Formula	Functional	Smallest bond length between Zn of the adsorbate and Ni of the surface [Å]	Zn–Cl bond distance in the adsorbate [Å]
ZnCl adsorbed on Ni(111)	rev-vdW-DF2	2.46	2.11